First-principles data

Task: estimate the HSE06 ΔSCF on r²SCAN+rVV10 geometries result for a surface Zn atom (bonded to 3 O, and to O of the adsorbate; 1.6 Å below the adsorbate-free surface's top heavy atom) beside intact adsorbed H2O on clean amorphous InGaZnO4 (coverage 0.86 per nm²) (remark: its lab check passed, but had no case like this; one small patch, and a learned potential made the glass; its calibration, in a metal, may not carry over; at best metastable, as a reacted form is lower).
Answer: core-level Zn 2p3/2 binding energy (from the vacuum level of the adsorbate-free surface, calibrated to one measured line) 1027.75 eV